theta-Al2O3 (space group C2/m), Mg on Al's site next to a vacancy of Al, charge -1, spin 3/2, on the Al site with 4 O at a mean 1.77 Å and the Al site with 6 O at a mean 1.93 Å, about Cs symmetry, nucleus: Mg with 6 O at 1.99 to 2.15 Å, part of the defect, 3.56 Å from the atom with the most spin
functional: hybrid DFT (HSE06)
remark: the ground state is unsure
magnesium-25 quadrupole coupling constant eQV_zz/h: -4.73 MHz
electric field gradient asymmetry parameter: 0.49
net spin within the atom's Voronoi cell: 0.000 electrons

low quartz (SiO$_2$), Sn$_{\mathrm{Si}}$–Mg$_{\mathrm{Si}}$ pair, charge -1, spin 1/2, about C1 symmetry, nucleus: Mg with 4 O at 1.82 to 2.01 Å, part of the defect, 2.01 Å from the atom with the most spin
functional: r2SCAN on HSE06 geometries
remark: HSE06, which gave the structure, may spread the hole too far
magnesium-25 quadrupole coupling constant eQV_zz/h: 22.0 MHz
net spin within the atom's Voronoi cell: -0.008 electrons

MgO, v$_{\mathrm{Mg}}$–Ti$_{\mathrm{Mg}}$ pair, charge -1, spin 1/2, about Cs symmetry, nucleus: Mg with 6 O at 2.09 to 2.12 Å, 3.04 Å from the atom with the most spin, mean of 2 alike
functional: DD-PBE0 on HSE06 geometries
magnesium-25 quadrupole coupling constant eQV_zz/h: -1.02 MHz
net spin within the atom's Voronoi cell: 0.001 electrons

hexagonal BN, N$_{\mathrm{B}}$–Mg$_{\mathrm{B}}$ pair, at the measured lattice, charge 0, spin 1/2, about C1 symmetry, nucleus: Mg with 4 N at 1.88 to 2.20 Å, part of the defect, 2.83 Å from the atom with the most spin
functional: PBEsol on HSE06 geometries
magnesium-25 quadrupole coupling constant eQV_zz/h: 8.58 MHz
net spin within the atom's Voronoi cell: 0.013 electrons

m-ZrO$_2$, Y$_{\mathrm{Zr}}$–Mg$_{\mathrm{Zr}}$ pair, charge 0, spin 1/2, about C1 symmetry, nucleus: Mg with 6 O at 1.98 to 2.30 Å, part of the defect, 2.3 Å from the atom with the most spin
functional: PBEsol on HSE06 geometries
magnesium-25 quadrupole coupling constant eQV_zz/h: 4.14 MHz
net spin within the atom's Voronoi cell: 0.003 electrons

β-Si$_3$N$_4$, Mg$_{\mathrm{Si}}$–C$_{\mathrm{N}}$ pair, charge 0, spin 1/2, on the N site with 3 Si at a mean 1.73 Å, about C1 symmetry, nucleus: Mg with 3 N at 1.90 to 1.92 Å and 1 C at 2.27 Å, part of the defect, 2.27 Å from the atom with the most spin
functional: hybrid DFT (HSE06)
magnesium-25 quadrupole coupling constant eQV_zz/h: 23.9 MHz
electric field gradient asymmetry parameter: 0.31
net spin within the atom's Voronoi cell: 0.054 electrons
s-projected spin magnetization within the atom's PAW sphere: 0.002 electrons
p contribution to the site's PAW-sphere spin magnetisation: 0.010 electrons
N$_d$↑ − N$_d$↓ in the atom's PAW sphere: 0.006 electrons

baddeleyite-type HfO$_2$, S$_{\mathrm{O}}$–Mg$_{\mathrm{Hf}}$ pair, charge +1, spin 1/2, on the O site with 3 Hf at a mean 2.08 Å, about C1 symmetry, nucleus: Mg with 6 O at 2.00 to 2.47 Å and 1 S at 2.43 Å, part of the defect, 2.43 Å from the atom with the most spin
functional: hybrid DFT (HSE06)
remark: this charge is never the stable one; the sign means little, as η is near 1
magnesium-25 quadrupole coupling constant eQV_zz/h: -7.91 MHz
electric field gradient asymmetry parameter: 0.90